First-principles data

Ca2AlMoO6 [P21/c], (001) surface, ending in half a plane of Ca2O2 over 2 O, from the bulk band edges by HSE06 hybrid DFT -> ionisation energy 3.16 eV
(100)-oriented monoclinic barium copper oxide Ba2Cu2O3 surface [C2/m, #12], O-terminated, with Ba beneath, from the bulk band edges by HSE06 hybrid DFT -> ionisation energy 4.50 eV
Zn2Ge2AsP3 [C2], (001) surface, ending in half a plane of As over Zn, from the bulk band edges by HSE06 hybrid DFT -> ionisation energy 4.98 eV
(101)-oriented tetragonal copper scandium oxide Cu2ScO4 surface [I4_1/a, #88], O-terminated, with ScO beneath, from the bulk band edges by HSE06 hybrid DFT -> ionisation energy 6.66 eV
monoclinic CaNb2O(P4O13)(P2O7) [C2/m, #12], (110)-oriented surface, terminated by 2 O (out of 3 O), with O (out of 3 O) and 2 P beneath, from the bulk band edges by HSE06 hybrid DFT -> ionisation energy 10.63 eV
(11-24)-oriented trigonal CaZrTeO6 surface [P-31c, #163], O-terminated, with O and CaZrTeO2 beneath, from the bulk band edges by HSE06 hybrid DFT -> ionisation energy 8.04 eV
Mg2PdF8 [C2/m], (001) surface, ending in 2 F over MgF2, from the bulk band edges by HSE06 hybrid DFT -> ionisation energy 10.59 eV
(131)-oriented orthorhombic BaMnO2Se surface [Cmcm, #63], MnO-terminated, with O beneath, from the bulk band edges by r2SCAN meta-GGA -> ionisation energy 4.87 eV